Computed values

Formula, Space group, System, Functional, Remark, V/N [Å3/atom]
CdCsNaTe2, "I-4m2, no. 119", -, r²SCAN-L, -, 36
AgNTi2Zr, "P4/mmm, no. 123", -, PET-OMAD-S (machine-learned potential), -, 15
Al5Ge, "Cmmm, no. 65", -, PET-MAD-S 1.6 (machine-learned potential), -, 16
AsCl3FRb, "P1, no. 1", -, PBEsol, doubtful, 30
CGe3Sn2V2, "Pmm2, no. 25", -, HSE06, doubtful: the cell isn't fully relaxed, 21
MoN2, "P6_3/mmc, no. 194", pressure: 20 GPa, mBEEF, -, 9
C2GeSc6Si, "Fm-3m, no. 225", -, SevenNet-0 (machine-learned potential), -, 17
AgInZr, "F-43m, no. 216", -, LDA, -, 21
CSiSn, "Imm2, no. 44", -, HSE12s, -, 17
O4SnTi, "Cmmm, no. 65", -, mBEEF, -, 11
Cu2GeLa2Si, "P4mm, no. 99", -, PBEsol, -, 21
HfO8SiZr2, "I-42m, no. 121", -, OFR2, -, 11
Cl6Cs2Ru, "Fm-3m, no. 225", -, PBEsol, -, 29
Cd3MgS3Se, "P3m1, no. 156", -, PET-OMAD-S+D3(BJ) (machine-learned potential), -, 24
Al3N4Sc, "Amm2, no. 38", -, r2SCAN, -, 11
Ti2RhPtZn2, P-6m2, -, HSE06, -, 15
NRu2, "Pnnm, no. 58", -, r2SCAN, -, 11
HfZrIr2As2, P-4m2, -, HSE06, -, 19
AgPt, "P4/nmm, no. 129", superlattice period 2 + 2, HSEsol+SOC, -, 16
Cu2InGaO4, P-6m2, -, PBEsol, -, 12
Hg2Se3TeZn2, "Cm, no. 8", -, HSEsol, -, 27
Al3Ga2InSb6, "P3m1, no. 156", pressure: 2 GPa, r²SCAN+D3(BJ)+SOC, -, 29
Nd2AuZnSi2, P-6m2, at 6 GPa, PBEsol, -, 20
ScTaP, P4/nmm, -, TPSS, -, 17